Calculated properties

compound  space group  functional  result
LaKGeO4  Pnma  r2SCAN+rVV10  density ρ 4.44 g/cm3; signed distance to the hull of all other phases (positive above) 0 meV/atom; cohesive energy (E_coh) 5.58 eV atom⁻¹
La3Ge2  R-3  r2SCAN meta-GGA  bulk elastic modulus 52 GPa
tin(II) phosphite  Cmce  r2SCAN meta-GGA  magnetic moment per atom 0.00 μ_B/atom
CoMnSi2(10-2) slab  P21  r2SCAN meta-GGA  surface energy σ 1.83 J/m²
ordered TaGe1.5Si0.5(11-22) slab  P3112  r2SCAN meta-GGA  WF 4.38 eV
NbWB  Cmcm  r2SCAN meta-GGA  rigidity modulus 182 GPa; modulus of elasticity 452 GPa
In2CaCs4As4  Pccm  a learned potential, on slabs that it relaxed and DFT didn't  area-weighted surface energy of the Wulff shape (MLIP-relaxed slabs, no DFT relaxation) 0.19 J/m²; area fraction of the dominant facet family in the Wulff shape (MLIP-relaxed slabs, no DFT relaxation) 47 %; Wulff shape flatness (MLIP-relaxed slabs, no DFT relaxation) 1.27; elongation of the Wulff polyhedron based on surface slabs relaxed by a machine-learned force field instead of DFT 3.42; Wulff shape sphericity (MLIP-relaxed slabs, no DFT relaxation) 0.72
Co5Fe3Sc4  P-6m2  r2SCAN meta-GGA  computed band gap Eg 0.00 eV
ordered Cd0.5Zn0.5GeN2  I-4  DD-RSH-CAM with spin-orbit coupling  computed band gap Eg 2.80 eV
MoZr4Ge3(001) slab  I4/mcm  r2SCAN meta-GGA  surface energy σ 1.84 J/m²
MoBi2O5Cl2  C2/m  r2SCAN+rVV10  magnetic moment per atom 0.00 μ_B/atom
Au9V13Nb5C12  P3m1  r2SCAN meta-GGA  formation energy from the elements -0.47 eV atom⁻¹